Calculated properties

Within B2GP-PLYP-D3(BJ)//ωB97X-D3(BJ), gaseous RuF2(NH2) (name: amidodifluororuthenium) (remark: not checked against measurements; a ground state's spin is unsure) is found to have a vertical first electron affinity of 1.40 eV and an AEA of 2.00 eV.

the reactant complex of the gas-phase abstraction Ru(dmbd)(CO)3 + NH2 → Ru(CH3C(CH2)C(CH2)CH2)(CO)3 + NH3 (doublet; dmbd: 2,3-dimethylbutadiene) was studied in ωB97X-D3(BJ), where its r(C–H) of the scissile bond equals 1.10 angstrom, its MBO(C–H) for the bond broken during the reaction equals 0.95, its N-H bond distance (bond that forms during the reaction) equals 2.64 angstrom and its Mayer bond order of the new N–H bond made by the reaction equals 0.00.